CHGNet 0.3.0 (machine-learned potential) predicts that the cobalt nickel titanium oxide CoNiTi2O6 [R3] (remark: not the ground state) has a G_VRH of 43.65 GPa, a Hill-averaged Young's modulus of 117.7 GPa, a maximum zone-centre phonon frequency ω_max of the modelled cell of 589.5 cm⁻¹, an E_mix (ref. CoTiO3 and NiTiO3, both R-3) of -2.328 meV per atom, a ν_VRH of 0.348 and a longitudinal sound velocity vl (polycrystalline) of 6.169 km/s. PBEsol predicts that ordered Ba0.5Ca0.5MoO4 [I-4] (remark: doubtful) has an electron band mass of 2.27 mₑ. AM05 gives the lithium barium nitride LiBa3N [P6_3/mmc] an enthalpy of formation of -0.41 eV atom⁻¹. PBE+D4 gives the neutral F interstitial in lithium zinc chloride Li6ZnCl8 [Fm-3m] (30 atoms/cell) a calculated maximum gap around the Fermi energy of 3.326 eV and a calculated occupied-unoccupied gap of 0.698 eV. PBEsol predicts that Al substituting for Si (site 1 of 2) in GeSi3O8 [C2] (1 in 6) has a net μ_spin per cell of 1 Bohr magnetons and a largest local spin magnetic moment μ_spin of 0.139 Bohr magnetons. PBEsol gives the (11-20) surface of Ga2AsSb [R3m] (8.3 Å film) an average nearest-neighbor distance ⟨dNN⟩ of 2.511 Å, a vertical distance between the film's topmost and bottommost nuclei of 7.189 Å and a shortest nearest-neighbor distance of 2.425 Å. SevenNet-0 (machine-learned potential) gives a neutral Tl-site vacancy in TlAlF4 (thallium tetrafluoroaluminate) [I4/mcm] (24 atoms per supercell, pure elements as reference) an E_f of 2.04 eV. PBE+D3 predicts that ordered InAl0.75Ga0.25O3 [R3] (remark: doubtful) has a harmonic mean of the directional hole effective masses of 3.102 mₑ.